First-principles data

BiScO3 (bismuth scandate) in R-3, rhombohedral / r2SCAN / rms atomic displacement of bismuth per Cartesian direction at 0 K: 0.033 Å / rms atomic displacement of scandium per Cartesian direction at 0 K: 0.041 Å / rms atomic displacement of oxygen per Cartesian direction at 0 K: 0.060 Å